DFT results

ωB97X-D3(BJ) gives the transition state for gas-phase oxidative addition of HCl to IrH(PF3)3 to give IrH2Cl(PF3)3 (on the singlet surface) an imaginary-mode wavenumber (magnitude) of 550 cm-1 and a Hirshfeld charge of the first reactant fragment of 0.04 e. r2SCAN-D4//ωB97X-D3(BJ) predicts that the gas-phase reaction HfCp2Cl2 + cyclo[CH2SiH2CH2SiH2] → Hf(CH2SiH2CH2SiH2Cl)Cp2Cl (second reactant: a molecular model of a carbosilane ring of two Si; surface modeled: a low-k organosilicate) (remark: not checked against measurements; another of the model's groups binds in the highest saddle, which may lie too low) has an enthalpic barrier at 298 K from infinitely separated reactants along the singlet reaction path of 131.1 kJ mol⁻¹.